Simulation summary

r2SCAN meta-GGA predicts that O on P's site next to interstitial H in zinc-blende GaP (F-43m) (charge 0, atom: Ga with 1 O at 1.99 Å and 3 P at 2.34 to 2.40 Å, 2.0 Å from the defect) has a ground-state Bader charge of Ga of 1.02 e and a Bader charge difference Δq of Ga (defective minus pristine crystal) of 0.22 e.

r2SCAN meta-GGA predicts that Ca_Ga-V_O in beta-Ga2O3 (C2/m, monoclinic) (charge state -1, O site with 3 Ga neighbours at 1.84–1.94 Å and Ga site with 6 O neighbours at 1.94–2.07 Å) (remark: the vacancy's electrons may be shared out unevenly) has an average Bader charge of 2 Ga atoms 3.2 Å from the defect center of 1.99 e, an average Bader charge of 2 O atoms 3.6 Å from the defect center of -1.30 e and an average Bader charge of 2 O atoms 3.7 Å from the defect center of -1.31 e.